Calculated properties

an isolated Al⁰–In⁰ atom pair (lowest electronic state found, classical scattering by the repulsive part of the potential, by centre-of-mass energy) was studied in scalar-relativistic Hartree-Fock (remark: not checked against measurements), where its transport cross section at 100 eV equals 3.82 Å², its transport cross section at 300 eV equals 2.32 Å², its transport cross section at 1000 eV equals 1.16 Å² and its transport cross section at 3000 eV equals 0.551 Å².
an isolated B⁰–Si⁰ atom pair (lowest electronic state found, classical scattering by the repulsive part of the potential, by centre-of-mass energy) was studied in scalar-relativistic CCSD(T) (remark: not checked against measurements; less sure, as one determinant describes the pair poorly), where its transport cross section at 100 eV equals 1.73 Å², its transport cross section at 300 eV equals 0.835 Å², its transport cross section at 1000 eV equals 0.335 Å² and its transport cross section at 3000 eV equals 0.114 Å².
an isolated pair of neutral Ge and Mo atoms (lowest electronic state found, classical scattering by the repulsive part of the potential, by centre-of-mass energy) was studied in scalar-relativistic MP2 (remark: not checked against measurements), where its transport cross section at 100 eV equals 4.35 Å², its transport cross section at 300 eV equals 2.70 Å² and its transport cross section at 1000 eV equals 1.46 Å².
an isolated Kr⁰–Sn⁰ atom pair (lowest electronic state found, classical scattering by the repulsive part of the potential, by centre-of-mass energy) was studied in scalar-relativistic MP2 (remark: not checked against measurements), where its transport cross section at 100 eV equals 5.24 Å², its transport cross section at 300 eV equals 3.22 Å², its transport cross section at 1000 eV equals 1.79 Å² and its transport cross section at 3000 eV equals 0.933 Å².
Within scalar-relativistic CCSD(T), an isolated Na⁰–I⁰ atom pair (lowest electronic state found, classical scattering by the repulsive part of the potential, by centre-of-mass energy) (remark: not checked against measurements) is found to have a transport cross section at 100 eV of 3.72 Å², a transport cross section at 300 eV of 2.23 Å² and a transport cross section at 1000 eV of 1.11 Å².
Within scalar-relativistic LDA, an isolated pair of neutral P and Sc atoms (lowest electronic state found, classical scattering by the repulsive part of the potential, by centre-of-mass energy) (remark: not checked against measurements) is found to have a transport cross section at 100 eV of 3.20 Å², a transport cross section at 300 eV of 1.88 Å², a transport cross section at 1000 eV of 0.834 Å² and a transport cross section at 3000 eV of 0.367 Å².
Within scalar-relativistic CCSD(T), an isolated K⁰–Zr⁰ atom pair (lowest electronic state found, classical scattering by the repulsive part of the potential, by centre-of-mass energy) (remark: not checked against measurements) is found to have a transport cross section at 100 eV of 4.32 Å², a transport cross section at 300 eV of 2.54 Å² and a transport cross section at 1000 eV of 1.27 Å².
Within scalar-relativistic r2SCAN, an isolated Ar⁰–Rh⁰ atom pair (lowest electronic state found, classical scattering by the repulsive part of the potential, by centre-of-mass energy) (remark: not checked against measurements) is found to have a transport cross section at 100 eV of 3.84 Å², a transport cross section at 300 eV of 2.38 Å², a transport cross section at 1000 eV of 1.29 Å² and a transport cross section at 3000 eV of 0.629 Å².